hexagonal yttrium beryllium chromium sulfide (Y3BeCrS7) (space group P63, hexagonal) was studied in r2SCAN, where its magnetic moment per atom equals 0.00 μB/atom.
Within r²SCAN+U+rVV10, tetragonal silver copper chloride (Ag5CuCl8) (space group I-4, tetragonal) is found to have a magnetic moment per atom of 0.12 μB/atom.
Within r2SCAN, monoclinic cobalt rhodium selenide (CoRh2Se4) (space group C2/m, monoclinic) is found to have a magnetic moment per atom of 0.00 μB/atom.
monoclinic C3H5Cl3MnN2 (space group C2/c, monoclinic) was studied in r²SCAN+rVV10, where its magnetic moment per atom equals 0.00 μB/atom.
Within r²SCAN+U, K3MoF8 (space group C2/c) is found to have a magnetic moment per atom of 0.08 μB/atom.
LiPaBr4 (space group C2/m) was studied in r²SCAN+rVV10, where its magnetic moment per atom equals 0.33 μB/atom.
hexagonal Ca3V2O3S4 (space group P63, hexagonal) was studied in r2SCAN, where its magnetic moment per atom equals 0.17 μB/atom.
Within r²SCAN+rVV10, PuCBr (space group C2/m) is found to have a magnetic moment per atom of 0.00 μB/atom.